First-principles data

- baddeleyite-type HfO$_{2}$, Mo substitutional on Hf, charge -1, spin 3/2, about C1 symmetry, nucleus: Mo with 6 O at 2.02 to 2.24 Å, part of the defect and with the most spin: HSE06 (remark: transition-metal guests' couplings missed their lab check; the orbital term is left out, and may be large) principal ⁹⁵Mo hyperfine value (smallest in size) 90.1 MHz, principal ⁹⁵Mo hyperfine value (middle in size) 94.8 MHz, principal ⁹⁵Mo hyperfine value (largest in size) 98.2 MHz, core-polarization part of the isotropic ⁹⁵Mo hyperfine coupling 17.0 MHz